First-principles data

| Compound | Symmetry | Case | Functional | Remark | Result |
|---|---|---|---|---|---|
| the reaction CH3CH2I* → CH2CH2I* + H* on Ir(111) precovered with 2.9 PF3 per nm² | - | 1.03 nm² cell | harmonic transition-state theory on rev-vdW-DF2 | this method missed its lab check on clean surfaces' barriers | base-10 logarithm of the forward reaction rate constant in s⁻¹ at 200 °C 1.9; base-10 logarithm of the forward reaction rate constant in s⁻¹ at 300 °C 3.7; base-10 logarithm of the forward reaction rate constant in s⁻¹ at 400 °C 4.9; 300 °C reverse rate constant per site at unit coverages, log10(k/s⁻¹) 4.5 |
| amorphous In-Zn oxide (In:Zn = 1:5) | - | O atom (bonded to 1 In and 3 Zn; 3.96 Å from the defect) at interstitial H (charge +1; as a hydroxyl; nearest metals Zn at 2.3 Å, Zn at 2.4 Å, In at 2.5 Å, In at 2.7 Å and Zn at 2.9 Å) | DFT-r2SCAN | not checked against measurements; a learned potential made the glass; without the cell's charged background, about 0.2 eV higher per unit of positive charge; with the core hole its sign may differ | initial-state chemical shift of the O 1s binding energy from its mean in the defect-free film 0.17 eV; ΔE_B(O 1s, initial state) with respect to the same site in the defect-free cell 0.15 eV |
| a-InZnO (In:Zn = 1:2) | - | In atom (bonded to 6 O; to 5 O without the defect; 2.78 Å from the defect) at interstitial H (charge +1; as a hydroxyl; nearest metals Zn at 2.3 Å, In at 2.5 Å, In at 2.6 Å, In at 2.8 Å and In at 2.9 Å) | DFT-r2SCAN | not checked against measurements; a learned potential made the glass; without the cell's charged background, about 0.2 eV higher per unit of positive charge; with the core hole its sign may differ | initial-state chemical shift of the In 1s binding energy from its mean in the defect-free film 0.09 eV; ΔE_B(In 1s, initial state) with respect to the same site in the defect-free cell 0.15 eV |
| a-GaZnO (Ga:Zn = 1:5) | - | Zn atom (bonded to 4 O; 3.02 Å from the defect) at an O vacancy holding two H (charge +2; as one H on metal and a hydroxyl; the missing O was bonded to 4 Zn; nearest metals Zn at 1.9 Å, Zn at 2.0 Å, Zn at 2.4 Å, Zn at 2.7 Å and Zn at 3.5 Å) | DFT-r2SCAN | such values missed their lab check; a learned potential made the glass | ⁶⁷Zn quadrupole coupling constant (C_Q) 17.4 MHz; asymmetry parameter η of the electric field gradient tensor 0.37 |
| gas-phase ligand exchange Rh(C2H4)2(acac) + GeH4 → RhH(C2H4)2 + GeH3OC(CH3)(CHC(CH3)(O)) | - | acac: acetylacetonate | PW6B95-D3(BJ)//ωB97X-D3(BJ) | not checked against measurements; a far lower saddle may exist | enthalpy of the singlet transition state for step 1 of 2 relative to the separated reactants at 298 K 39.0 kJ mol⁻¹ |
| N(CH3)2 adsorbed on Co/Si-terminated CoSi(100) precovered with 12.8 Si per nm² | - | 1.17 nm² cell | rev-vdW-DF2 | - | shortest interfacial N–Si bond, adsorbate N to surface Si 1.93 Å; r(C–H) within the adsorbate 1.10 Å; maximum C-N bond length within the adsorbate 1.49 Å |
| 4H-silicon carbide | P63mc, no. 186 | Sc_{Si}–O_{C} center, 4H polytype, charge 0, spin 1/2, on the hexagonal site of C and the quasi-cubic site of Si, about C1 symmetry, nucleus: Si with 3 C at 1.86 to 1.87 Å, with the most spin | PBEsol on HSE06 geometries | the isotropic part lacks core polarization | ²⁹Si Fermi contact term -286 MHz; ²⁹Si dipolar hyperfine coupling T (A∥ = a_iso + 2T) -52.9 MHz |
| (0001)-oriented wurtzite Al0.75Y0.25N between shorted (111)-oriented nickel electrodes | - | 8 cation planes thick, ordered alloy with zigzag chains of the rarer cation, fcc Ni strained to fit the film, abrupt single-domain model | LDA on r2SCAN+rVV10 geometries | the same calculation in HSE06 missed its lab check | n-type SBH (polarization away from the interface) 1.20 eV; electron Schottky barrier height with polarization pointing toward the interface 1.56 eV; Schottky barrier for holes Φ_Bp (P away from the contact) 1.57 eV; hole Schottky barrier height with polarization pointing toward the interface 1.22 eV |
| otherwise uncovered (110) surface of InSb | - | reaction PH3(g) + CH3* → PH2* + CH4(g) (exchange with a surface group; the molecule's H atom bonds to the surface group's C atom, and the rest of the molecule stays on the surface) at a surface In atom, a neighbouring Sb bears H, 1.80 nm² cell | rev-vdW-DF2//r2SCAN+rVV10 | not checked against measurements | activation energy from the adsorbed state 1.07 eV; apparent activation energy (TS relative to the separated reactants) 0.51 eV; reverse reaction barrier relative to the adsorbed product state 1.39 eV |
| CH3CH2OH(ads) → CH3CHOH(ads) + H(ads) on acetylacetonate-covered Ru(0001) (2.5 ligands/nm²) | - | 1.59 nm² cell, acac: acetylacetonate | rev-vdW-DF2 | this method missed its lab check on clean surfaces' barriers | energy barrier for the surface reaction from the adsorbed initial state 0.89 eV; reverse activation energy relative to the separately adsorbed products 0.83 eV |
| individual Nb atom on the (100) surface of W | - | - | transition-state theory on PBEsol with r2SCAN+rVV10's prefactor | the same calculation in r2SCAN+rVV10 missed its lab check on barriers | rate constant k_hop(25 °C) per path, easiest direction 2.4e-15 s⁻¹; rate constant k_hop(100 °C) per path, easiest direction 7e-10 s⁻¹; rate constant k_hop(250 °C) per path, easiest direction 0.0012 s⁻¹; rate constant k_hop(400 °C) per path, easiest direction 3.4 s⁻¹ |
| aqueous oxidation of the Si-H bond of Si(OH)3-H by peracetic acid with HF | - | 3 further explicit waters, etchant at 1 mol/L, its parts already together, multistep oxidation | LC-ωPBE-D3(BJ)/SMD//B3LYP-D4 | this method missed its lab check; the change with temperature is unreliable | log10 of the Eyring rate constant per bond (s⁻¹) at 80 °C and 1 M preassociated etchant -6.4 |
| H interstitial in 4:1:1 (In:Ga:Zn) amorphous In-Ga-Zn oxide | - | 174-atom sample no. 2 | DD-PBE0 + transition-state theory with r2SCAN prefactors | a learned potential made the glass; the activation energy is too high, to judge by measurements | lg(D / cm² s⁻¹) at 100 °C for q = +1 -17.7; lg(D / cm² s⁻¹) at 200 °C for q = +1 -14.4; lg(D / cm² s⁻¹) at 300 °C for q = +1 -12.2 |
| H abstraction from adsorbed SiH3OC(CF3)(CHC(CF3)(O)), giving SiH2OC(CF3)(CHC(CF3)(O))* + H*, on Rh(100) | - | - | rev-vdW-DF2 | it probably has a faster way to split; the saddle is mainly another motion than the bond's breaking | length of the breaking Si-H bond in the transition state 1.58 Å; TS imaginary mode frequency with a frozen slab (absolute value) 78 1/cm; q_Bader(ads) at the TS -0.71 e; ZPE correction to the forward barrier -0.06 eV |
| single Ag adatom at a triangular-microfacet step edge (B step) on the (0001) face of Hf | - | - | RPBE | the same calculation in r2SCAN+rVV10 missed its lab check on barriers | upper-terrace diffusion barrier (hopping) 0.096 eV; migration barrier along the step bottom, by hopping 0.315 eV; exchange barrier for interlayer transport down the step, measured from the upper-edge site 0.909 eV; ES barrier for descent by exchange, E_saddle(step) − E_saddle(terrace) 0.870 eV |
| hafnon (hafnium silicate) | - | point defect Co_{Hf}, charge -1, spin 2, about C2v symmetry, nucleus: O with 1 Si at 1.59 Å and 1 Hf at 2.01 Å, 2.64 Å from the atom with the most spin, mean of 2 alike | DFT-HSE06 | - | isotropic hyperfine interaction with the oxygen-17 nucleus -1.01 MHz; electron–nuclear dipolar coupling constant T for ¹⁷O (A∥ = A_iso + 2T) -1.22 MHz; oxygen-17 quadrupole coupling constant (QCC) -3.44 MHz; η_Q 0.01; Voronoi spin population of the atom 0.015 electrons; s contribution to the site's PAW-sphere spin magnetisation 0.001 electrons |
| clean GaN(10-10) | - | O atom (in O4Ru; bonded to Ru, and to 2 Ga of the surface) of reacted RuO4 (split into O3Ru (on Ga and N) and O (on Ga)), coverage 1.01 per nm² | r2SCAN ΔSCF on r2SCAN+rVV10 geometries | not checked against measurements; other products may be lower | initial-state contribution to the O 1s core-level shift relative to O bonded to Ru in gas-phase RuO4 -2.74 eV |
| antiferrodistortive strontium titanate | - | vanadium replacing Ti, net spin 0 μB at charge +1 and 1 μB at charge 0 | DFT-r2SCAN | depends on the cell's size; may include a distortion of the host itself; this method missed its lab check | (+/0) thermodynamic transition level above the valence band edge 1.69 eV; donor ionization energy (+/0) 0.61 eV |
| aqueous cleavage of the Ga-O bond of Ga(OH)2(H2O)-OZn(OH)(H2O)2 (a cluster model of an oxide of In, Ga, Zn or Sn, such as IGZO or ITO) by H2O2 (keeping its O-O bond) | - | 3 further explicit waters, etchant at 1 mol/L, a path on which the metal first binds the new group | ωB97M-V/SMD//B3LYP-D4 | this method missed its lab check; the metal has fewer neighbors than in many solids, so may react far more easily than its film; the metal may hold too few waters; ωB97M-V's barriers on metals are below measured ones; forms with a further bridge, which can be much lower, were left out | gas-phase electronic term ΔE‡_gas of the Gibbs energy of activation at 25 °C 142.6 kJ mol⁻¹; continuum solvation contribution to ΔG‡ at 25 °C -97.5 kJ mol⁻¹; ZPE correction to the activation free energy at 25 °C -7.8 kJ mol⁻¹; thermal correction to ΔH‡ at 25 °C (ZPE not included) 2.1 kJ mol⁻¹; entropic contribution (−TΔS‡) to the Gibbs free energy of activation at 25 °C -3.1 kJ mol⁻¹ |
| gaseous CH3CF2CH3 | - | name: 2,2-difluoropropane | binary-encounter-Bethe (BEB) theory on G0W0 levels//ωB97X-D3(BJ) | this method missed its lab check | maximum total ionisation cross section by electron impact 9.74 Å² |
| monoclinic hafnium oxide | P21/c, no. 14 | N_{i}–Sn_{Hf} center, charge 0, spin 1/2, about C1 symmetry, nucleus: Sn with 5 O at 2.02 to 2.14 Å and 1 N at 2.09 Å, part of the defect, 2.09 Å from the atom with the most spin | r2SCAN on HSE06 geometries | the isotropic part lacks core polarization | a_iso(¹¹⁹Sn) 269 MHz; A_dip(¹¹⁹Sn) (A∥ = A_iso + 2A_dip) 6.22 MHz |
| hydroxylated alpha-Al2O3 (0001) carrying 15.3 × 10¹⁴ bridging OH/cm² | - | band of the antisymmetric Mo-F stretch of F bonded to Mo (mixed with the bend of OH bonded to two Al; the higher in wavenumber of 2 such; 2 modes per cell) at the reacting site after the step O-H* + MoF6 → O-MoF5* + HF, 1.4 nm² cell | DFT-PBEsol | such values missed their lab check in r2SCAN+rVV10; the product may have lower forms; less sure, as it couples to atoms that were held | harmonic band position averaged over modes with intensities as weights 607 1/cm |
| rutile GeO2 (P42/mnm) with Mo at 6.25% of the Ge positions and a dopant density of 2.2 × 10²¹ /cm³ | - | periodic array of neutral dopants, at the undoped r2SCAN lattice, no spin-orbit coupling | TASK on r2SCAN geometries | not checked against measurements | Mo contribution to the conduction band minimum 0.9 %; conduction band edge spin splitting (minority minus majority) 0.037 eV |
| HfN/Al0.75Y0.25N/HfN stack in short circuit ((0001)-oriented wurtzite film, Hf-terminated (111) electrodes) | - | 8 cation planes thick, ordered alloy with zigzag chains of the rarer cation, rock-salt HfN strained to fit the film, abrupt single-domain model | r2SCAN+rVV10 | the same calculation in HSE06 missed its lab check | n-type SBH (polarization away from the interface) 0.62 eV; electron Schottky barrier height with polarization pointing toward the interface 1.12 eV; Schottky barrier for holes Φ_Bp (P away from the contact) 2.68 eV; hole Schottky barrier height with polarization pointing toward the interface 2.18 eV |
| c-[CH2CH2CH2CHCH] adsorbed on NiAl(100) with Al termination | - | - | optB88-vdW//rev-vdW-DF2 | the same calculation in rev-vdW-DF2 missed its lab check on binding energies | harmonic Gibbs free energy of adsorption at 10 Pa and 200 °C -0.56 eV; harmonic Gibbs free energy of adsorption at 10 Pa and 300 °C -0.29 eV; harmonic Gibbs free energy of adsorption at 10 Pa and 400 °C -0.01 eV |
| Mo(CO)6 adsorbed on germanium (100)-(2×1) with one OH and one H on every dimer, the OH groups lined up on the same side of the row | - | coverage 0.78 per nm², intact | RPBE-D3//r2SCAN+rVV10 | not checked against measurements | adsorption energy, negative when adsorption is favourable -0.51 eV |
| AlN (aluminum nitride) | - | point defect Sb_{N}, charge +3, spin 3/2, about C3v symmetry, nucleus: Al with 3 N at 1.82 to 1.83 Å and 1 Sb at 2.55 Å, 2.55 Å from the atom with the most spin, mean of 3 alike | r2SCAN on HSE06 geometries | the ground state is unsure | ²⁷Al nuclear quadrupole coupling constant (NQCC) 21.0 MHz; Voronoi spin population of the atom 0.113 electrons |
| β-Si3N4(0001) with 6.0 NH2 and 6.0 NH per nm² | - | Cl atom (in Cl3H5HfN3Ti; bonded to Ti; one of 2 alike) of the adsorbed product of the step Hf-N-H* + TiCl4 → Hf-N-TiCl3* + HCl (earlier: HfCl4 binds at N-H and loses Cl as HCl, then NH3 replaces the grafted group's Cl with NH2, releasing HCl (three times)), coverage 0.67 per nm² | PBEsol ΔSCF on r2SCAN+rVV10 geometries | not checked against measurements; the product may have lower forms | Cl 2p3/2 binding energy minus that of Cl bonded to Ti in gaseous TiCl4 -4.23 eV |
| short-circuited W(110)/ZrO2(001)/W(110) capacitor with a polar Pca2_1 film | - | 8 cation planes thick, bcc W strained to fit the film, abrupt single-domain model, polarization counted from cubic fluorite, with 1/2 H added for each outermost cation at its top interface, polarized toward the top interface | LDA on r2SCAN+rVV10 geometries | not checked against measurements; includes any change in the interface's reconstruction | change in total energy upon H addition to the stoichiometric interface, vs. H2 at 0 K, uncorrected -0.85 eV per H added |
| cubic yttrium oxide | Ia-3, no. 206 | Va_{O}–Al_{Y} center, in its lowest form at each charge | DFT-r2SCAN | not checked against measurements | lowest eigenvalue of the elastic dipole tensor in charge state 0 (positive for lattice expansion) -10.3 eV; intermediate eigenvalue of the elastic dipole tensor in charge state 0 (positive for lattice expansion) -6.8 eV; highest principal component of the elastic dipole tensor, P_max (charge state 0, positive for expansion of the host) -5.8 eV |
| amorphous In-Ga-Zn-O (In:Ga:Zn = 5:1:3) | - | In atom (bonded to 6 O; 3.55 Å from the defect) at an O vacancy holding one H (charge -1; as H on metal; the missing O was bonded to 2 In, 1 Ga and 1 Zn; nearest metals Ga at 1.8 Å, In at 2.1 Å, In at 2.2 Å, Zn at 2.2 Å and In at 3.5 Å) | LAK on r2SCAN geometries | such values missed their lab check, which had only other elements; a learned potential made the glass; it may ionize in a larger cell; metals trap two of the electrons, and in HSE06 such forms are almost never as stable as charge +1 | QCC C_Q for In-115 -103 MHz |
| reaction SiH3CH3* → CH3* + SiH3* on Si-terminated NbSi2(10-12) precovered with 7.8 CH3 per nm² | - | 1.53 nm² cell | rev-vdW-DF2 | not checked against measurements; the surface itself rearranges; the layer rearranges into a higher form than its reference, and a lower one may exist; may include a further rebuilding of the surface | energy change of the surface reaction, each species adsorbed on its own 0.41 eV |